At the DFT (PBEsol) level, Rh2CuGe [Fm-3m] shows an atomic volume of 13 Å^3/atom.